{"compound": "Fe1 La1 Si3", "space_group": "#107", "method": "DFT-HSE06", "electronic density of states near the Fermi level (within about 0.2 eV) [states/eV per atom]": 0.313}
{"compound": "Au8 Mo1", "space_group": "#139", "system": "lattice parameters set to MoIr8 values", "method": "DFT-r2SCAN", "electronic density of states near the Fermi level (within about 0.2 eV) [states/eV per atom]": 0.565, "DOS spin polarization near EF [%]": -2.12, "highest spin magnetic moment among all atomic sites [μ_B]": 1.633}
{"compound": "Al4 Ni5 W1", "space_group": "#123", "method": "v2-sregTM", "electronic density of states near the Fermi level (within about 0.2 eV) [states/eV per atom]": 0.602}
{"compound": "Ag1 Cu7", "space_group": "#225", "method": "DFT (LDA)", "electronic density of states near the Fermi level (within about 0.2 eV) [states/eV per atom]": 0.321}
{"compound": "B2 S1 Sb1 Zr4", "space_group": "#187", "method": "TM", "electronic density of states near the Fermi level (within about 0.2 eV) [states/eV per atom]": 0.361}
{"compound": "Ir1 La1 Pd1", "space_group": "#74", "system": "biaxial ε∥ = +3%, (001) plane", "method": "DFT-r2SCAN", "electronic density of states near the Fermi level (within about 0.2 eV) [states/eV per atom]": 0.580, "strain energy Es [meV per atom]": 13.38, "average in-plane normal stress (+ tensile, − compressive) [GPa]": 3.440}
{"compound": "Cu1 Ni2 Se6", "space_group": "#12", "system": "+2% uniaxial strain parallel to [010]", "method": "vdW-DF3-opt2", "electronic density of states near the Fermi level (within about 0.2 eV) [states/eV per atom]": 0.560}
{"compound": "Au7 Ge1", "space_group": "#225", "method": "PBEsol+SOC", "remark": "doubtful", "electronic density of states near the Fermi level (within about 0.2 eV) [states/eV per atom]": 0.338}
{"compound": "Ag1 Br6 Cu1", "space_group": "#148", "method": "DFT-r2SCAN", "electronic density of states near the Fermi level (within about 0.2 eV) [states/eV per atom]": 1.023}
{"compound": "Co1 In4 Pd1", "space_group": "#123", "method": "LAK", "electronic density of states near the Fermi level (within about 0.2 eV) [states/eV per atom]": 0.551}
{"compound": "Sr3Zn2Sn2", "space_group": "Immm", "system": "+3% biaxial strain in the (001) plane", "method": "DFT-r2SCAN", "electronic density of states near the Fermi level (within about 0.2 eV) [states/eV per atom]": 0.351, "strain energy Es [meV per atom]": 12.72, "average in-plane normal stress (+ tensile, − compressive) [GPa]": 2.253}
{"compound": "MgY2Ag", "space_group": "P4mm", "method": "AM05", "electronic density of states near the Fermi level (within about 0.2 eV) [states/eV per atom]": 1.278, "average vF [10⁵ m/s]": 2.434}
{"compound": "Al3 Y2", "space_group": "#63", "system": "lattice parameters set to Y2Ga3 values", "method": "rMS-RPBEl", "electronic density of states near the Fermi level (within about 0.2 eV) [states/eV per atom]": 0.673}
{"compound": "C1 Mo1 Si2 Ti1 Y2", "space_group": "#8", "method": "DFT-r2SCAN", "electronic density of states near the Fermi level (within about 0.2 eV) [states/eV per atom]": 0.558}
{"compound": "β-W-type Nb3In", "system": "uniaxial ε_[110] = +1.5%, ε⊥ = 0", "method": "MS1", "electronic density of states near the Fermi level (within about 0.2 eV) [states/eV per atom]": 1.476}
{"compound": "Mo2 Nb1 S3 Se3", "space_group": "#156", "system": "-1% uniaxial strain parallel to [1-100]", "method": "r2SCAN+rVV10", "electronic density of states near the Fermi level (within about 0.2 eV) [states/eV per atom]": 0.301}
{"compound": "Hf5 Rh1 Ru4", "space_group": "#123", "method": "LAK", "electronic density of states near the Fermi level (within about 0.2 eV) [states/eV per atom]": 0.267}
{"compound": "Al2 Co3 W1", "space_group": "#123", "method": "TM", "electronic density of states near the Fermi level (within about 0.2 eV) [states/eV per atom]": 0.435}
{"compound": "FeCu7", "space_group": "Fm-3m", "system": "on the lattice of FeIr7", "method": "DFT-PBEsol", "electronic density of states near the Fermi level (within about 0.2 eV) [states/eV per atom]": 0.998, "DOS spin polarization near EF [%]": -65.07, "highest spin magnetic moment among all atomic sites [μ_B]": 2.851}
{"compound": "Ir1 Si1", "space_group": "#221", "system": "lattice parameters set to CoSi values", "method": "r2SCAN+SOC", "electronic density of states near the Fermi level (within about 0.2 eV) [states/eV per atom]": 0.890}
{"compound": "Ge3 Mg4 Sr1", "space_group": "#123", "method": "DFT-PBEsol", "electronic density of states near the Fermi level (within about 0.2 eV) [states/eV per atom]": 0.197}
{"compound": "In3AlN2As2", "space_group": "Pmm2", "system": "on the lattice of In3AlN2P2", "method": "r2SCAN-L", "electronic density of states near the Fermi level (within about 0.2 eV) [states/eV per atom]": 0.126}
{"compound": "IrCuS4", "space_group": "Cmmm", "method": "r2SCAN+rVV10", "electronic density of states near the Fermi level (within about 0.2 eV) [states/eV per atom]": 0.869}
{"compound": "Ta3 W4", "space_group": "#139", "method": "r2SCAN+SOC", "electronic density of states near the Fermi level (within about 0.2 eV) [states/eV per atom]": 0.599}